According to PBEsol ΔSCF on r2SCAN+rVV10 geometries, a Hf atom (in C3H12HfN3; bonded to 3 N, and to 2 N of the surface) of the adsorbed product of the step N-Hf(NH2)(NEtMe)2* + NH3 → N-Hf(NH2)2(NEtMe)* + HNEtMe (earlier: Hf(NEtMe)4 binds at N-H and loses NEtMe as HNEtMe, then NH3 replaces the grafted group's NEtMe with NH2, releasing HNEtMe) on β-Si3N4(0001) with 6.0 NH2 and 6.0 NH per nm² (coverage 0.67 per nm²) (remark: its lab check passed, but had no case like this; its calibration, in a metal, may not carry over; the product may have lower forms; less sure for a transition metal in a compound) has an E$_{B}$(Hf 4f7/2) (adsorbate-free surface E$_{vac}$ = 0, calibrated to one experimental line) of 19.07 eV.